## W(110) (clean surface), Mo(CO)6 adsorbed on a full inhibitor layer of butyl(dimethylamino)dimethylsilane (bound by SiMe2(nBu)(NMe2) → SiC8H20N* + ½ H2; 2.0 per nm²), in-plane cell area 1.48 nm²
transition-state theory on optB88-vdW//r2SCAN+rVV10 results
remark: not checked against measurements; it binds more strongly between the inhibitors; with estimated vibrations
Arrhenius E_a for molecular desorption at 250 °C: 0.61 eV
common logarithm of k_des in s⁻¹ for the molecularly adsorbed species leaving intact at 150 °C: 9.1
common logarithm of k_des in s⁻¹ for the molecularly adsorbed species leaving intact at 250 °C: 10.5
common logarithm of k_des in s⁻¹ for the molecularly adsorbed species leaving intact at 350 °C: 11.4

## a-SiO2 (4.1 OH/nm²), RuO4 adsorbed on a full inhibitor layer of methanesulfonic acid (bound by MeSO3H + OH* → CH3SO3* + H2O; 3.4 per nm²), less one molecule per cell,, in-plane cell area 1.45 nm²
transition-state theory on r2SCAN+rVV10 results
remark: not checked against measurements; one patch of a glass that a learned potential made; the slab has a lower form; with estimated vibrations
Arrhenius E_a for molecular desorption at 250 °C: 0.50 eV
log10(ν_des / s⁻¹) for desorption of the intact molecule at 250 °C: 15.4
common logarithm of k_des in s⁻¹ for the molecularly adsorbed species leaving intact at 150 °C: 9.4
common logarithm of k_des in s⁻¹ for the molecularly adsorbed species leaving intact at 250 °C: 10.6
common logarithm of k_des in s⁻¹ for the molecularly adsorbed species leaving intact at 350 °C: 11.3

## a-HfO2 (6.7 OH/nm²), dimethylbis(methylcyclopentadienyl)hafnium adsorbed on a full inhibitor layer of acetic acid (bound by AcOH + OH* → C2H3O2* + H2O; 6.7 per nm²), less one molecule per cell,, in-plane cell area 1.19 nm²
transition-state theory on ωB97M-V//r2SCAN+rVV10 results
remark: not checked against measurements; one patch of a glass that a learned potential made; with estimated vibrations
Arrhenius E_a for molecular desorption at 250 °C: 0.84 eV
common logarithm of k_des in s⁻¹ for the molecularly adsorbed species leaving intact at 150 °C: 8.4
common logarithm of k_des in s⁻¹ for the molecularly adsorbed species leaving intact at 250 °C: 10.3
common logarithm of k_des in s⁻¹ for the molecularly adsorbed species leaving intact at 350 °C: 11.6

## a-Al2O3 (7.2 OH/nm²), Hf(NO3)4 adsorbed, in-plane cell area 1.11 nm²
transition-state theory on ωB97M-V//r2SCAN+rVV10 results
remark: not checked against measurements; includes a surface proton's move; one patch of a glass that a learned potential made; the slab has a lower form
Arrhenius E_a for molecular desorption at 250 °C: 2.23 eV
common logarithm of k_des in s⁻¹ for the molecularly adsorbed species leaving intact at 150 °C: -6.7
common logarithm of k_des in s⁻¹ for the molecularly adsorbed species leaving intact at 250 °C: -1.6
common logarithm of k_des in s⁻¹ for the molecularly adsorbed species leaving intact at 350 °C: 1.8
common logarithm of k_des in s⁻¹ for the molecularly adsorbed species leaving intact at 450 °C: 4.3

## a-Si3N4 slab terminated by NH2 (4.3 nm⁻²) and NH (4.3 nm⁻²), HfI4 adsorbed on a full inhibitor layer of acetylacetone (enol) (bound by Hacac + NH2* → C5H7O2* + NH3; 3.4 per nm²), less one molecule per cell,, in-plane cell area 1.16 nm²
transition-state theory on rev-vdW-DF2//r2SCAN+rVV10 results
remark: not checked against measurements; one patch of a glass that a learned potential made; the slab has a lower form; with estimated vibrations
Arrhenius E_a for molecular desorption at 250 °C: 1.39 eV
common logarithm of k_des in s⁻¹ for the molecularly adsorbed species leaving intact at 150 °C: 1.6
common logarithm of k_des in s⁻¹ for the molecularly adsorbed species leaving intact at 250 °C: 4.8
common logarithm of k_des in s⁻¹ for the molecularly adsorbed species leaving intact at 350 °C: 7.0

## Ru(0001) (clean surface), RuO4 adsorbed on a full inhibitor layer of acetic acid (bound by AcOH → C2H3O2* + ½ H2; 7.6 per nm²), less one molecule per cell,, in-plane cell area 1.57 nm²
transition-state theory on r2SCAN+rVV10 results
remark: not checked against measurements; with estimated vibrations
Arrhenius E_a for molecular desorption at 250 °C: 4.31 eV
log10(ν_des / s⁻¹) for desorption of the intact molecule at 250 °C: 17.7
common logarithm of k_des in s⁻¹ for the molecularly adsorbed species leaving intact at 150 °C: -33.6
common logarithm of k_des in s⁻¹ for the molecularly adsorbed species leaving intact at 250 °C: -23.8
common logarithm of k_des in s⁻¹ for the molecularly adsorbed species leaving intact at 350 °C: -17.1

## Mo(110) (clean surface), MoO2Cl2 adsorbed on a full inhibitor layer of CF3COOH (bound by CF3COOH → C2OF3* + O* + ½ H2; 3.9 per nm²), less one molecule per cell,, in-plane cell area 1.54 nm²
transition-state theory on r2SCAN+rVV10 results
remark: not checked against measurements; with estimated vibrations
Arrhenius E_a for molecular desorption at 400 °C: 2.19 eV
log10(ν_des / s⁻¹) for desorption of the intact molecule at 400 °C: 18.2
common logarithm of k_des in s⁻¹ for the molecularly adsorbed species leaving intact at 250 °C: -3.0
common logarithm of k_des in s⁻¹ for the molecularly adsorbed species leaving intact at 400 °C: 1.8
common logarithm of k_des in s⁻¹ for the molecularly adsorbed species leaving intact at 550 °C: 4.7

## Co(0001) (clean surface), HfCl4 adsorbed on a full inhibitor layer of bis(dimethylamino)dimethylsilane (bound by SiMe2(NMe2)2 → SiC6H17N2* + ½ H2; 0.7 per nm²), in-plane cell area 1.47 nm²
transition-state theory on optB88-vdW//r2SCAN+rVV10 results
remark: not checked against measurements; with estimated vibrations
Arrhenius E_a for molecular desorption at 250 °C: 2.04 eV
common logarithm of k_des in s⁻¹ for the molecularly adsorbed species leaving intact at 150 °C: -6.8
common logarithm of k_des in s⁻¹ for the molecularly adsorbed species leaving intact at 250 °C: -2.1
common logarithm of k_des in s⁻¹ for the molecularly adsorbed species leaving intact at 350 °C: 1.0

## clean (001) surface of C54-TiSi2, tetrakis(dimethylamido)hafnium adsorbed on a full inhibitor layer of trimethoxy(propyl)silane (bound by Si(nPr)(OMe)3 → SiC5H13O2* + CH3O*; 1.3 per nm²), less one molecule per cell,, in-plane cell area 1.57 nm²
transition-state theory on optB88-vdW//r2SCAN+rVV10 results
remark: not checked against measurements; the slab has a lower form; with estimated vibrations
Arrhenius E_a for molecular desorption at 250 °C: 3.37 eV
common logarithm of k_des in s⁻¹ for the molecularly adsorbed species leaving intact at 150 °C: -16.1
common logarithm of k_des in s⁻¹ for the molecularly adsorbed species leaving intact at 250 °C: -8.4
common logarithm of k_des in s⁻¹ for the molecularly adsorbed species leaving intact at 350 °C: -3.2

## TiN(111) covered by a complete O layer continuing the N sublattice, with H on one third of the O atoms, bis(cyclopentadienyl)dimethylhafnium adsorbed, in-plane cell area 0.93 nm²
transition-state theory on optB88-vdW//r2SCAN+rVV10 results
remark: not checked against measurements
Arrhenius E_a for molecular desorption at 250 °C: 0.97 eV
common logarithm of k_des in s⁻¹ for the molecularly adsorbed species leaving intact at 150 °C: 6.6
common logarithm of k_des in s⁻¹ for the molecularly adsorbed species leaving intact at 250 °C: 8.8
common logarithm of k_des in s⁻¹ for the molecularly adsorbed species leaving intact at 350 °C: 10.3
common logarithm of k_des in s⁻¹ for the molecularly adsorbed species leaving intact at 450 °C: 11.3